- AlTiN₂ (space group No. 141), Cl interstitial, Cl on the N site with the host atom pushed off it, p(Cl₂) = 1 bar, assuming no compound formation: r²SCAN (remark: not checked against measurements; the small cell strains the interstitial, raising its energy) log10 of the solubility in Cl atoms per host atom (100 °C) -106.9, log10 of the solubility in Cl atoms per host atom (400 °C) -61.3, log10 of the solubility in Cl atoms per host atom (800 °C) -40.1
- Ti (space group No. 194), Cl interstitial, 1 bar Cl₂ atmosphere, in the absence of compound formation: RPBE on rescaled r2SCAN geometries (remark: not checked against measurements) log10 of the solubility in Cl atoms per host atom (100 °C) -5.4, log10 of the solubility in Cl atoms per host atom (400 °C) -5.2, log10 of the solubility in Cl atoms per host atom (800 °C) -5.0
- Ti₂N (space group No. 136), Cl interstitial, Cl on the N site with the host atom pushed off it, p(Cl₂) = 1 bar, assuming no compound formation: PBEsol on rescaled r2SCAN geometries (remark: not checked against measurements; the lowest interstitial has a host atom off its site, which may take a high barrier to reach; in the undisturbed crystal it would dissolve less, bind to vacancies more strongly and perhaps move faster) log10 of the solubility in Cl atoms per host atom (100 °C) -22.7, log10 of the solubility in Cl atoms per host atom (400 °C) -14.6, log10 of the solubility in Cl atoms per host atom (800 °C) -10.8
- Ti5Si3 (space group P63/mcm), interstitial Cl, under 1 bar each of HCl and H2, if no compound forms: r²SCAN (remark: not checked against measurements) log10 of the solubility in Cl atoms per host atom (800 °C) -2.4
- HfN (space group No. 225), Cl interstitial, Cl on the N site with the host atom pushed off it, p(Cl₂) = 1 bar, assuming no compound formation: PBEsol on rescaled r2SCAN geometries (remark: not checked against measurements; the small cell strains the interstitial, raising its energy) log10 of the solubility in Cl atoms per host atom (100 °C) -106.0, log10 of the solubility in Cl atoms per host atom (400 °C) -60.7, log10 of the solubility in Cl atoms per host atom (800 °C) -39.6
- Ni₂Si (space group No. 62), Cl interstitial, P_HCl = P_H₂ = 1 bar, solid solution only, compounds not considered: RPBE on rescaled r2SCAN geometries (remark: not checked against measurements; the small cell strains the interstitial, raising its energy) log10 of the solubility in Cl atoms per host atom (100 °C) -96.3, log10 of the solubility in Cl atoms per host atom (400 °C) -55.9, log10 of the solubility in Cl atoms per host atom (800 °C) -37.0